{"compound": "copper adatom on the (331) face of fcc copper", "system": "larger simulation cell, 180 sites, ideal bulk termination", "method": "RPBE", "remark": "the same calculation in r2SCAN missed its lab check", "migration barrier (along [-110]) [eV]": 0.30, "migration barrier (across [-110]) [eV]": 0.70}
{"compound": "4H-silicon carbide", "system": "interstitial cobalt (Co_i) diffusion, path: the lowest for long-range travel within one plane, charge +1", "method": "r2SCAN", "remark": "not checked against measurements", "migration barrier [eV]": 2.01, "migration volume (positive if pressure raises the barrier) [Å³]": 6.2}
{"compound": "rutile stannic oxide", "system": "interstitial magnesium (Mg_i) diffusion, path: the lowest for long-range travel along one line, charge +2", "method": "PBEsol", "remark": "not checked against measurements", "migration barrier [eV]": 0.30, "migration volume (positive if pressure raises the barrier) [Å³]": 2.0, "slope of the migration barrier with tensile biaxial strain in the (001) plane [meV/%]": -31, "slope of the migration barrier with tensile strain under uniaxial stress along [100] [meV/%]": -6}
{"compound": "A-type lanthana", "system": "migration of the In_La–V_La pair, path: the lowest for long-range travel within one plane, charge -3", "method": "PBEsol", "remark": "not checked against measurements", "migration barrier [eV]": 1.52}
{"compound": "MnP-type NiSi", "space_group": "Pnma", "system": "Pt migration by the vacancy mechanism, path: the lowest for long-range travel along one line, on Ni's site, paired with a vacancy of Ni", "method": "r2SCAN", "remark": "not checked against measurements", "migration barrier [eV]": 2.59}
{"compound": "β-gallium(III) oxide", "system": "migration of the Zn_Ga–V_Ga pair, path: the lowest for long-range travel along one line, charge -4", "method": "PBEsol", "remark": "the pair may not be bound; not checked against measurements", "migration barrier [eV]": 1.99}
{"compound": "bcc Fe", "space_group": "Im-3m", "system": "Fe migration by the vacancy mechanism, path: a nearest-neighbour hop", "method": "PBEsol", "migration barrier [eV]": 0.67}
{"compound": "diffusion of the interstitial O along the Σ3 (112)[1-10] symmetric tilt grain boundary in CsCl-type IrAl", "method": "RPBE", "remark": "not checked against measurements", "migration barrier (along [1-10]) [eV]": 1.40, "migration barrier (along [11-1]) [eV]": 1.74, "migration barrier in the easiest direction minus the bulk's [eV]": 1.15, "migration barrier in the easiest direction minus the bulk's, plus the segregation energy [eV]": -0.64}
{"compound": "hafnium (Hf)", "space_group": "No. 194", "system": "cobalt diffusion via vacancies, on the Hf sublattice, in a pair with one Hf vacancy", "method": "PBEsol on r2SCAN geometries", "remark": "not checked against measurements; a lower path may be missing; may be too low, as another hop didn't converge", "migration barrier (within the (001) plane) [eV]": 0.80, "top of the highest hop in which the guest moves (above the lowest guest-vacancy pair) [eV]": 0.80}
{"compound": "zinc-blende SiGe", "space_group": "F-43m", "system": "Na migration by the interstitial mechanism, an ordered alloy, path: the lowest for long-range travel, charge +1", "method": "r2SCAN", "remark": "not checked against measurements", "migration barrier [eV]": 1.10, "migration volume (positive if pressure raises the barrier) [Å³]": 4.0, "slope of the migration barrier with tensile biaxial strain in the (001) plane [meV/%]": -28, "slope of the migration barrier with tensile strain under uniaxial stress along [110] (minimum over orientations) [meV/%]": -48, "slope of the migration barrier with tensile strain under uniaxial stress along [110] (maximum over orientations) [meV/%]": 21}
{"compound": "zirconium mononitride (ZrN)", "space_group": "No. 225", "system": "interstitial platinum (Pt_i) diffusion", "method": "RPBE on r2SCAN geometries", "remark": "not checked against measurements", "migration barrier (in all three dimensions) [eV]": 1.73, "solution energy at the highest saddle (against bulk Pt) [eV]": 9.58, "energy of the true interstitial above the lowest form, where it takes a host atom's site [eV]": 1.30, "migration barrier as a true interstitial, never resting on a host atom's site [eV]": 0.43}
{"compound": "Al", "space_group": "Fm-3m", "system": "Ag migration by the vacancy mechanism, path: the lowest for long-range travel, on Al's site, paired with a vacancy of Al", "method": "RPBE", "migration barrier [eV]": 0.60}
{"compound": "Al monovacancy on the mixed Al–Li termination of L1_2-ordered Al3Li(110)", "system": "surface atoms repositioned to the most stable arrangement identified in the cell of the ideal termination", "method": "PBEsol", "remark": "the same calculation in r2SCAN missed its lab check on pure metals' adatoms; this form of the face wouldn't be stable in equilibrium", "migration barrier (along [001]) [eV]": 0.87}
{"compound": "pentatitanium trisilicide (Ti5Si3)", "space_group": "No. 193", "system": "ruthenium diffusion via vacancies, on the Ti sublattice, in a pair with one Ti vacancy", "method": "optB86b-vdW on r2SCAN geometries", "remark": "not checked against measurements; activation energies built on it missed their lab check", "migration barrier (along [001]) [eV]": 2.93, "upper bound on the migration barrier (in all three dimensions) [eV]": 3.54, "top of the highest hop in which the guest moves (above the lowest guest-vacancy pair) [eV]": 2.72}
{"compound": "HfZrO4", "space_group": "Pc", "system": "Cu migration by the interstitial mechanism, an ordered alloy, path: the lowest for long-range travel along one line, charge +1", "method": "r2SCAN", "remark": "not checked against measurements", "migration barrier [eV]": 1.13}
{"compound": "dititanium nitride (Ti2N)", "space_group": "No. 136", "system": "copper diffusion via vacancies, on the Ti sublattice, in a pair with one Ti vacancy", "method": "RPBE on r2SCAN geometries", "remark": "not checked against measurements; activation energies built on it missed their lab check", "migration barrier (in all three dimensions) [eV]": 2.17, "top of the highest hop in which the guest moves (above the lowest guest-vacancy pair) [eV]": 0.48}